Within RPBE-D3//r²SCAN+rVV10, SbEt3 adsorbed on α-cristobalite SiO2(101) with 4.9 single silanols per nm² (not dissociated, surface concentration 0.61E14 cm-2) (remark: the same calculation in r2SCAN+rVV10 missed its lab check) is found to have an electronic adsorption energy ΔE<sub>ads</sub>, exothermic negative of -0.62 eV.
Within r²SCAN+rVV10, BF<sub>3</sub> on Si(111) whose top Si atoms each carry one H (not dissociated, surface concentration 0.87E14 cm-2) (remark: not checked against measurements) is found to have an electronic adsorption energy ΔE<sub>ads</sub>, exothermic negative of -0.17 eV.